BaSm2S4 [Pnma], (001) surface, ending in S over S and Ba by r2SCAN+rVV10 => surface energy per unit area 0.76 J/m2
MnSnF6 [R-3], (01-12) surface plane, top layer F, then 2 F by r2SCAN+U => surface energy per unit area 0.39 J/m2
ThB4 [P4/mbm], (100) surface, ending in ThB over B by r²SCAN => surface energy per unit area 2.35 J/m2
BaPdTe [P63/mmc], (0001) surface, ending in half a plane of Ba over PdTe by r2SCAN+rVV10 (remark: The ionisation energy lies outside the usual range, so it may be wrong) => surface energy per unit area 0.95 J/m2
YSi3 [I4/mmm], (0 0 1) surface plane, top layer a half-occupied layer of Y, then Y by r²SCAN => surface energy per unit area 1.13 J/m2
LaAu2 [P6/mmm], (0001) surface plane, top layer a half-occupied layer of Au, then La by r²SCAN => surface energy per unit area 0.91 J/m2
BaMg4Zn [Pmma], (1 0 0) surface plane, top layer a half-occupied layer of Mg, then Mg and BaMgZn by r²SCAN => surface energy per unit area 0.76 J/m2
YFeRh4Ga2 [P4/mmm], (1 1 2) surface plane, top layer 2 Rh, then YFeGa2 by r²SCAN => surface energy per unit area 1.65 J/m2